DFT results

Task: estimate the optB88-vdW//rev-vdW-DF2 result for the CH3CH2CHCH2 adsorbate on Ir(100) (remark: the same calculation in rev-vdW-DF2 missed its lab check).
Answer: adsorption energy, with more negative values meaning stronger binding -1.74 eV and ΔEf [CH4(g)/H2(g) reference] 1.69 eV